DFT results

Compound  System  Theory  Remark  Result
CH₂ adsorbed on Rh(111) with an F precoverage of 11.9 nm⁻²  lateral cell area: 1.01 nm²  optB88-vdW//rev-vdW-DF2  the same calculation in rev-vdW-DF2 missed its lab check on clean surfaces  formation energy w.r.t. CH₄(g) + H₂(g) 1.08 eV; weakening of adsorption relative to the clean surface (positive if weaker) 0.33 eV
CH₃CHOH adsorbed on the Ru(0001) surface with 2.5 preadsorbed acetylacetonate ligands per nm²  1.59 nm² cell, acac: acetylacetonate  rev-vdW-DF2  this method missed its lab check on clean surfaces  formation energy relative to CH₄(g), H₂O(g) and H₂(g) 1.48 eV
Ir(C2H4)2Cp adsorbed on Ir(111) precovered with 1.2 (Cp) per nm²  lateral cell area: 1.61 nm²  RPBE//rev-vdW-DF2  the same calculation in rev-vdW-DF2 missed its lab check on clean surfaces  formation energy (against Ir(C2H4)2Cp(g)) 0.42 eV